Computed values

When an O atom (bonded to 1 Ga and 2 Zn; 1.70 Å from the defect) at interstitial H (charge +1; as a hydroxyl; nearest metals Ga at 2.4 Å, Zn at 2.6 Å, Ga at 2.6 Å, Ga at 3.1 Å and Zn at 3.1 Å) in amorphous InGaZnO4 is calculated with r2SCAN (remark: such values missed their lab check; a learned potential made the glass; the sign means little, as η is near 1), the nuclear quadrupole coupling constant C_Q of ¹⁷O is 3.33 MHz and the electric field gradient asymmetry parameter is 0.96.